Computed values

With harmonic transition-state theory on r2SCAN+rVV10//rev-vdW-DF2, we obtain for MoOF$_4$* → MoF$_4$* + O* on Mo(110) precovered with 10.7 CO/nm² (1.12 nm² surface supercell) (remark: the same calculation in rev-vdW-DF2 missed its lab check on clean surfaces' barriers; the barrier may be far too high, as the path may not begin at the reactant's lowest pose; the saddle has no imaginary mode on a rigid slab; any barrier to entering the layer is left out; may be too fast, as any rise to the separated fragments isn't counted) a decadic logarithm of the reactive sticking coefficient at 300 °C in the absence of blocking by the layer of 0.0.

With PBE0-D4//rev-vdW-DF2, we obtain for gaseous Os2(C5H4Me)2(CO)4 in the saturated vapor over solid Os2(C5H4Me)2(CO)4 (hypothetical molecular crystal built by substitution into the Ru analogue's structure, P21/c, 2 f.u. per primitive cell) (remark: the same calculation in rev-vdW-DF2 missed its lab check on differences between like compounds; melting and decomposition are ignored; this method overstates metal-organics' vapor pressures, on average over tenfold) a molar fraction at a saturation vapour pressure of 1 Torr of 1.

With r2SCAN with HSE06 band edges, we obtain for the point defect Pt$_{C}$ in Si$_2$CN$_4$ in Aea2 (remark: such peaks were too low in GaN) a free-to-bound emission peak (radiative hole capture, initial q = -1) of 1.86 eV.

With GGA-PBEsol, we obtain for the band of the bend of OH bonded to Si (mixed with the Si-O stretch of OH bonded to Si; motion of the slab's own bonds; 2 modes per cell) at the reacting site before the step O-H* + HfCp2Me2 → O-Hf(C5H5)2Me* + CH4 on alpha-cristobalite SiO$_2$ (101) surface carrying 4.9 × 10¹⁴ single silanols/cm² (1.6 nm² supercell) (remark: not checked against measurements) an IR intensity per cell with the field normal to the surface of 30 km/mol.

Calculations on O$_3$(ads) on clean Cu(110) (adsorbed without dissociation, 0.93/nm²) with rev-vdW-DF2 (remark: at best metastable, as a reacted form is lower in r2SCAN+rVV10) yield a shortest interfacial O-Cu bond, adsorbate O to substrate Cu of 1.95 Å.

With r²SCAN, we obtain for the (Si$_{In}$–O$_{i}$) defect complex in bixbyite In$_2$O$_3$ in Ia$\bar{3}$ (charge +1, C1 symmetry, local vibrational mode: the 3rd highest of 5 found about its light atoms, mainly a stretch of O-Si) (remark: its lab check passed, but had no case like this) a mode frequency (harmonic) of 729 cm-1, a wavenumber ν̃ in the harmonic approximation (Si-30 replacing Si-28 on the defect's Si site) of 721 cm-1, a harmonic LVM frequency with the defect's ¹⁶O replaced by ¹⁸O of 727 cm-1 and a harmonic vibrational frequency with ¹⁸O substituted for ¹⁶O at an O site 1.72 Å from the defect Si atom of 716 cm-1.

With HSE, we obtain for Ag on Ga's site in wurtzite GaN in P63mc (charge -1, spin 1/2, about C3v symmetry, nucleus: Ga with 4 N at 1.92 to 1.96 Å, 1.92 Å from the atom with the most spin, mean of 3 alike) a nuclear quadrupole coupling constant (NQCC) of gallium-69 of 9.01 MHz, an asymmetry parameter of the electric-field-gradient (EFG) tensor of 0.49, a Voronoi atomic spin population ρ of -0.002 electrons, a s-projected spin magnetization within the atom's PAW sphere of -0.003 electrons, a p contribution to the site's PAW-sphere spin magnetisation of -0.005 electrons and an integrated d spin density inside the atomic PAW sphere of 0.005 electrons.

With transition-state theory on CCSD(T)//PBE0-D3(BJ) with Lindemann falloff, we obtain for the gas-phase reaction Nb((CH3)3CN)(N(CH3)2)3 → Nb((CH3)3CN)(CH3NCH2)(N(CH3)2) + HN(CH3)2 (remark: the same calculation in ωB97M-V missed its lab check on main-group rates; the saddle lies below the separated products) a log10 of the upper-bound rate coefficient in s⁻¹ (300 °C, 100 Pa N$_2$ buffer gas) of -1.8.

Calculations on the aqueous conversion of [Y(C3H2O4)2(H2O)5]⁻ (square antiprismatic, singlet, ligand bound by 3 carboxyl O) to [Y(C3H2O4)2(H2O)6]⁻ (dodecahedral, singlet, ligand bound by 2 carboxyl O) (balanced by liquid water; ligand, in any protonation state: malonate) with LC-ωPBE-D3(BJ)/SMD//B3LYP-D4 with no outer waters (remark: not checked against measurements) yield a ΔG⦵ at 25 °C of 23.6 kJ/mol.

With rev-vdW-DF2, we obtain for CC(C)O adsorbed on Ir(100) a net Bader charge of the adsorbate of -0.63 e, an adsorption-induced work function change at a coverage of one adsorbate per 1.19 nm² of 0.42 eV and an ω$_{max}$ of the adsorbate (harmonic) of 1718 cm-1.

With optB88-vdW//rev-vdW-DF2, we obtain for cyclo[CH(SiI3)CHCHCHCH] adsorbed on Si-terminated Mo5Si3(110) (remark: the same calculation in rev-vdW-DF2 missed its lab check on binding energies; some starts fell apart, so it may be short-lived) an adsorption free energy in the harmonic approximation at 200 °C and 10 Pa of -0.27 eV, an adsorption free energy in the harmonic approximation at 300 °C and 10 Pa of 0.06 eV and an adsorption free energy in the harmonic approximation at 400 °C and 10 Pa of 0.39 eV.

With RPBE + transition-state theory with a kT/h prefactor, we obtain for a Si dangling bond (backed by two Si and one Ge, a model of the Pb1 centre) near the interface of SiO$_2$ layer on Si$_{0.5}$Ge$_{0.5}$(001) strained to match silicon in-plane (1.0 Å into the Si0.5Ge0.5 from interface 1, total charge 0, reaction: Si-H → H in one of that atom's back bonds) (remark: one path at one site in one model; the same calculation in HSE06 missed its lab check) a lg(k$_f$/s⁻¹), ZPE-corrected, at 125 °C of -9.3 and a lg(k$_f$/s⁻¹), ZPE-corrected, at 400 °C of 0.0.

With HSE06 on r2SCAN geometries, we obtain for an O atom (bonded to 1 In, 2 Ga and 1 Zn; 2.67 Å from the defect) at an O vacancy (charge 0; the missing O was bonded to 1 In, 1 Ga and 2 Zn; nearest metals Ga at 1.5 Å, Zn at 1.7 Å, Zn at 2.1 Å, In at 2.4 Å and Zn at 3.4 Å) in amorphous In-Ga-Zn-O (In:Ga:Zn = 4:2:3) (remark: such values missed their lab check; a learned potential made the glass; the sign means little, as η is near 1) a C_Q (e²qQ/h) of ¹⁷O of 4.20 MHz.

With transition-state theory on HSE06//r2SCAN+rVV10 with r2SCAN+rVV10's prefactor, we obtain for a single In adatom on Cl-terminated Si(111) (one Cl per surface Si atom) (remark: the same calculation in r2SCAN+rVV10 missed its lab check on barriers; the program warned about an electronic state; may depend on the cell and k-mesh; only a scale, as the barrier is under 3 kT) a k$_{hop}$ per path along the easiest direction (T = 250 °C) of 1e+11 s⁻¹ and a k$_{hop}$ per path along the easiest direction (T = 400 °C) of 1.8e+11 s⁻¹.

With r²SCAN, we obtain for the (Se$_{S}$–v$_{S}$) defect complex in molybdenite (MoS$_2$) in P6$_3$/mmc (2H structure, lattice parameters fixed at measured values, net charge 0) (remark: such values missed their lab check, which had only other elements) a mean initial-state S 2p binding energy shift of 2 atoms at 5.2 Å from the defect centre, relative to the pristine crystal of 0.07 eV and an initial-state S 2p core-level shift ΔE$_B$ with respect to the perfect crystal for the atom at 5.7 Å from the defect centre of 0.07 eV.

Calculations on gaseous Fe(acac)3⁻ (quintet, anion of: tris(acetylacetonato)iron) with ωB97X-D3(BJ) yield a shortest center-to-ligand Fe-O distance of 2.106 Å, a center-to-ligand d$_{max}$(Fe–O) of 2.146 Å, a smallest O–Fe–O bond angle of 84 ° and a largest angle subtended at Fe by two O atoms of 179 °.

Calculations on inward diffusion of O at the N-terminated ε-TaN(10-11) surface (the most weakly bound atom of an adsorbed layer of 9.5 O atoms/nm² (8 per cell), with the others left on the surface, from its most stable site on the surface to that up to 2.15 Å deep) with RPBE + harmonic transition-state theory on rescaled rev-vdW-DF2 geometries and vibrations (remark: not checked against measurements; the layer reconstructs the surface, and other reconstructions may be lower; metastable, as a structure with a displaced host atom lies lower; the highest saddle may be that of a move along the surface; the saddle leads to a state with a displaced host atom) yield a decimal logarithm of the rate constant k in reciprocal seconds at 200 °C of -8.8, a decimal logarithm of the rate constant k in reciprocal seconds at 300 °C of -5.0 and a decimal logarithm of the rate constant k in reciprocal seconds at 400 °C of -2.3.

With HSE06-D3(BJ)//r2SCAN+rVV10, we obtain for the reaction Zr* + 4 F* + 3 HNMe2(g) → ZrF(NMe2)3(g) + 3 HF(g) at the added Zr atom (originally bonded to 6 F) on β-phase ZrF$_4$(100) with a single added ZrF$_4$ unit (surface unit cell of 1.54 nm²) (remark: r2SCAN+rVV10 missed its lab check on which materials etch) an overall reaction energy per atom removed of 4.99 eV.

With GGA-PBEsol, we obtain for Ir_Ag at the 1/2⟨110⟩ edge dislocation in Ag in Fm$\bar{3}$m (b = 1/2⟨110⟩, ξ ∥ ⟨112⟩, (111) glide plane, defect repeated periodically every 9.9 Å along the line) a nearest-neighbor distance of Ir at the dislocation core of 2.76 Å, a q_Löwdin(Ir) at the dislocation core of -0.43 e, a distance of the lowest-energy site from the dislocation core centre of 6.4 Å and an excess Voronoi volume of the lowest-energy site, evaluated in the undecorated dislocation core of -2.1 %.

Calculations on the band of the Hf-O stretch of OH bonded to two Hf (one mode per cell) at the reacting site before the step O-H* + O-HfCl3* → (O)2HfCl2* + HCl (earlier: HfCl4 binds at O-H and loses Cl as HCl) on HfO$_2$ (amorphous, surface OH: 6.7 nm⁻²) (1.2 nm² supercell) with rev-vdW-DF2 (remark: such values missed their lab check in r2SCAN+rVV10; one small patch, and a learned potential made the glass; less sure, as it couples to atoms that were held) yield a harmonic normal-mode frequency of 526 cm-1.

Calculations on an O dangling bond (backed by one Si) near the interface of SiO$_2$ on Si(111) (within non-crystalline SiO$_2$, 4.2 Å from interface no. 1) with HSE (remark: one site in one model; the defect moves or rebonds away from this site; its rebonding leaves an atom further out short of a bond; this method missed its lab check) yield an ε(+1/0) − E$_{VBM}$, Si of 0.22 eV, a (+1/0) charge transition level below the CBM of Si of 0.90 eV, a (+1/0) charge transition level above the VBM of amorphous SiO$_2$ of 3.77 eV and an E$_{CBM}$(a-SiO$_2$) − ε(+1/0) of 3.70 eV.

With r2SCAN molecular dynamics, we obtain for the recoil ejection of Br from the surface of initially bare Ru(0001), then modified (added Br: 1.3 per nm²) (kick along the outward normal to the Br atom, which has 3 Br-Ru bonds to the surface and is outermost, 0.76 nm² cell at 0 K) (remark: this method missed its lab check on differences between elements' cohesive energies) an energy threshold for recoil-induced ejection (E$_{thr}$) of 3.80 eV and a minimum recoil energy for ejection over the removal energy at frozen geometry of 1.02.

Calculations on a single Ag atom adsorbed at a close-packed step of Al(100) with transition-state theory on RPBE with r2SCAN+rVV10's prefactor (remark: the same calculation in r2SCAN+rVV10 missed its lab check on barriers) yield a hop frequency per pathway on the terrace at 25 °C of 43000 s⁻¹, a hop frequency per pathway on the terrace at 100 °C of 1.6e+06 s⁻¹, a hop frequency per pathway on the terrace at 250 °C of 1e+08 s⁻¹ and a hop frequency per pathway on the terrace at 400 °C of 9.9e+08 s⁻¹.

Calculations on the reaction Se-Se + HF → Se-F + H-Se of one molecule with one Se-Se bond in vitreous As$_2$Se$_3$ (at one 2.37 Å bond picked as typical, with the attacked Se bonded to 1 Se and 1 As, and the leaving Se to 1 Se and 1 As at an angle of 90° to the bond, in the product) with r2SCAN+rVV10 (remark: a learned potential made the glass) yield an interatomic distance between the attacked and leaving selenium atoms of 3.59 Å, a separation between the Se under attack and the incoming molecule's F of 1.86 Å, a separation of the migrating hydrogen from the molecule-derived fluorine of 2.40 Å and a distance between the leaving-group selenium and the transferring hydrogen of 1.49 Å.

Calculations on diffusion of the pair of substitutional Cl and a vacancy on Si sites along the coincidence interface of Si-terminated NiSi2(111) with Ti-terminated TiN(111) (surface cell ratio 7:12, misorientation 10.9°, ε1 = -2.8% and ε2 = -2.8% in TiN) with r²SCAN (remark: this method missed its lab check; an idealized interface) yield an activation energy for migration along [$\bar{1}$01] of 2.70 eV, an activation energy for migration along [1$\bar{2}$1] of 2.70 eV, an excess migration barrier over bulk for the easiest direction of 0.90 eV and a migration barrier in the easiest direction minus the bulk's, plus the segregation energy of 0.04 eV.

With harmonic transition-state theory on r2SCAN+rVV10//rev-vdW-DF2, we obtain for the elementary step CHCHCHC* + O* → CCHCHC* + OH* on Pt(111) (remark: the same calculation in rev-vdW-DF2 missed its lab check on barriers) a log10 of the site-normalized forward rate constant in s⁻¹ at unit coverages, 200 °C of -0.7, a log10 of the site-normalized forward rate constant in s⁻¹ at unit coverages, 300 °C of 1.7, a log10 of the site-normalized forward rate constant in s⁻¹ at unit coverages, 400 °C of 3.3 and a 300 °C reverse rate constant per site at unit coverages, log10(k/s⁻¹) of -0.5.

Calculations on the point defect Hf$_{Al}$ in RuAl in Pm$\bar{3}$m with r²SCAN yield a Bader charge on Hf of 1.61 e, an atomic magnetic moment of hafnium of 0 μB, a defect relaxation volume of 7.8 Å^3, a shortest hafnium-ruthenium distance of 2.66 Å and a shortest hafnium-aluminum distance of 2.99 Å.

Calculations on the point defect Fe$_{Ge}$ in alpha-Ge (at the measured lattice, charge -2, spin 2, about D2d symmetry, nucleus: Ge with 4 Ge at 2.44 to 2.45 Å, 6.18 Å from the atom with the most spin, mean of 8 alike) with DD-PBE0 on HSE06 geometries yield a Voronoi atomic spin population ρ of 0.015 electrons.

Calculations on a Zn atom (bonded to 4 O; 3.10 Å from the defect) at interstitial H (charge -1; as H on metal; nearest metals Zn at 1.7 Å, Zn at 1.7 Å, Zn at 2.9 Å, Zn at 3.1 Å and Zn at 3.2 Å) in amorphous In-Zn oxide (In:Zn = 1:5) with r²SCAN (remark: such values missed their lab check; a learned potential made the glass; usually not the lowest form at this charge) yield a ⁶⁷Zn NQCC (C_Q) of 22.1 MHz and an EFG tensor asymmetry of 0.46.

Calculations on Cd-doped layered hexagonal ZnS (33.3% of cation sites, layers held flat) (no applied stress, one SQS realization with cell contents Zn$_{32}$Cd$_{16}$S$_{48}$) with r2SCAN+rVV10 yield an effective coordination number around Zn of 3.4, an average first-shell bond length of Zn of 2.323 Å, an effective coordination number around Cd of 4.2, an average first-shell bond length of Cd of 2.556 Å, an effective coordination number around S of 3.5 and an average first-shell bond length of S of 2.382 Å.

Calculations on a Ga atom (bonded to 3 O; to 4 O without the defect; 1.34 Å from the defect) at an O vacancy with one H 3.6 Å away (charge -1; as H on metal; the missing O was bonded to 1 In, 2 Ga and 1 Zn; the metals nearest to the vacant site are Ga at 1.3 Å, In at 1.7 Å, Zn at 2.7 Å, Ga at 3.1 Å and Zn at 3.3 Å) in amorphous In-Ga-Zn-O (In:Ga:Zn = 2:1:3) with HSE06 on r2SCAN geometries (remark: such values missed their lab check; a learned potential made the glass; metals trap two of the electrons, and in HSE06 such forms are almost never as stable as charge +1) yield a ⁷¹Ga NMR quadrupolar coupling parameter C_Q of 17.8 MHz.

Calculations on an O atom (bonded to 1 Ga and 3 Zn; 3.63 Å from the defect) at interstitial H (charge -1; as H on metal; nearest metals Zn at 1.7 Å, Ga at 1.8 Å, Zn at 2.6 Å, Ga at 2.7 Å and Zn at 2.7 Å) in a-Ga-Zn-O (cation ratio Ga:Zn = 1:1) with r²SCAN (remark: such values missed their lab check; a learned potential made the glass; usually not the lowest form at this charge) yield a C_Q (e²qQ/h) of ¹⁷O of -3.69 MHz and an EFG tensor asymmetry of 0.83.